| crystal | space group | system | method | remark | result |
|---|---|---|---|---|---|
| aqueous cleavage of the Si-N bond of SiH-NH at a corner of the cage Si4(NH)6, whose other corners bear H (a cluster model of silicon nitride) by acid hydrolysis with H3O⁺ | - | 1 M etchant, 3 more waters treated explicitly, associative channel | ωB97M-V/C-PCM//B3LYP-D4 | this method missed its lab check; no saddle was found, so a constrained structure stands in for it | G_rel of the 1st TS (forming Si–O bond, 25 °C, zero at separated reactants) 1.7 kJ/mol |
| In-Ga-Zn oxide (amorphous, 1:3:2 metal atomic ratio) | - | O atom (bonded to 2 Ga and 1 Zn; 3.01 Å from the defect) at an O vacancy (charge +2; the missing O was bonded to 1 Ga and 2 Zn; nearest metals Zn at 2.4 Å, Zn at 2.6 Å, Ga at 2.8 Å, Ga at 3.4 Å and Ga at 3.4 Å) | LAK on r2SCAN geometries | such values missed their lab check; a learned potential made the glass | C_Q(¹⁷O) 4.86 MHz |
| polar orthorhombic (Pca21) HfO2 with Gd on 6.25% of the cation sites and Nb on 6.25% of the cation sites | - | stress-free, one quasi-random Hf28Gd2Nb2O64 cell | DFT-LDA | not checked against measurements | average ion-clamped dielectric constant ε_∞ 5.27 |
| the reaction C2* → 2 C* on Al-terminated Al3Ta(110) | - | - | rev-vdW-DF2 | a much lower path may exist | C–C separation in the transition state of the bond undergoing scission 2.21 angstrom; transition-state imaginary-mode wavenumber with immobile slab atoms, sign dropped 495 cm^-1; transition-state net Bader charge of the adsorbate -4.20 e; ZPE difference between transition state and initial state -0.06 eV |
| IGZO (InGaZnO4) | P2/m, monoclinic | hydrogen–vacancy complex (H_i–V_Ga), ordered cation arrangement, net magnetization 0 μB (q = 0), 1 μB (q = -1), local-minimum rather than ground-state structure for q = 0 | HSE06 + one-dimensional multiphonon theory | one charge is never the lowest (negative U); a lower electronic state was found; one charge would lose its carrier to a band; other routes probably dominate; such values missed their lab check badly, and real capture can be far faster | σ_p(T = 300 K) for direct multiphonon capture of a hole at a defect of charge -1 2.7e-18 cm²; σ_p(T = 150 K) for direct multiphonon capture of a hole at a defect of charge -1 1.2e-20 cm²; σ_p(T = 450 K) for direct multiphonon capture of a hole at a defect of charge -1 1.8e-17 cm²; direct multiphonon rate coefficient for hole capture at room temperature into the defect with initial charge q = -1 2.2e-11 cm³/s; activation energy of the hole capture cross section near 300 K for charge state -1 0.15 eV |
| dissociation of adsorbed Si2H6 into adsorbed SiH3SiH2 and H on Mo(111) | - | - | RPBE//rev-vdW-DF2 | it probably has a faster way to split | activation barrier relative to the adsorbed reactant 0.06 eV; E_TS relative to the gas-phase reactant -0.99 eV |
| As-doped 3C-SiC (F-43m) with 6.25% of the Si sites substituted (3.0×10²¹ cm⁻³) | - | periodic dopants in the neutral charge state, lattice vectors of the r2SCAN-relaxed undoped host, spin-orbit effects omitted | r²SCAN | the same calculation in HSE06 missed its lab check | Fermi level relative to the valence band maximum 2.647 eV; electron optical effective mass 0.426 m0; ħω_p 3.13 eV |
| CHC(ads) → CH(ads) + C(ads) on Al-terminated Al3Ti(110) | - | - | harmonic transition-state theory on rev-vdW-DF2 | this method missed its lab check on barriers; the saddle has no imaginary mode on a rigid slab | log10 of the forward rate constant in s⁻¹ at 200 °C 3.9; log10 of the forward rate constant in s⁻¹ at 300 °C 5.5; log10 of the forward rate constant in s⁻¹ at 400 °C 6.6; 300 °C reverse rate constant per site at unit coverages, log10(k/s⁻¹) 8.7 |
| isolated Lu⁰–Tl⁰ atom pair | - | for the lowest-energy unrestricted determinant found | scalar-relativistic CCSD(T) | unlike r2SCAN's | 2M_S at R = 0.9 Å 0.00; 2M_S at R = 1.2 Å 2; 2M_S at R = 1.3 Å 2; 2M_S at R = 1.4 Å 2; 2M_S at R = 1.5 Å 2 |
| intermediate in the aqueous oxidation of the Si-Si bond of Si(SiH3)F2-SiH3 (a cluster model of silicon) by Cl2 | - | 3 further explicit waters, etchant at 1 mol/L, multistep oxidation; at this point: adduct | B3LYP-D4/C-PCM | - | r(Si–Si_leaving) 2.356 angstrom; new Si–O bond length 1.720 angstrom; angle of the new bond relative to the bond to the leaving group 117 deg |
| PZT 50/50 (Pb2ZrTiO6) | R3m, rhombohedral | substitutional antimony on the lead site (Sb_Pb), at the 3a Wyckoff position with 9 O nearest neighbours, average distance 2.77 Å | r2SCAN with HSE06 band edges | a further charge may be stable; this method missed its lab check | most positive stable charge state 3 e; lowest stable charge state 1 e |
| ZrO2:La (Pca2₁, 12.5% cation-site substitution, 3.12% of O sites vacant for charge balance) | - | (111) film with ε_xx = ε_yy = 0% in the film plane, one quasirandom Zr28La4O62 supercell, monodomain, index 1 for the long axis, index 3 for the polarization direction relative to fluorite | r2SCAN+rVV10 | not checked against measurements; the polar phase is strongly distorted | piezoelectric constant e33 -0.44 C/m²; piezoelectric constant e31 -0.18 C/m²; piezoelectric constant e32 -0.67 C/m²; piezoelectric constant e15 0.15 C/m²; piezoelectric constant e24 0.72 C/m² |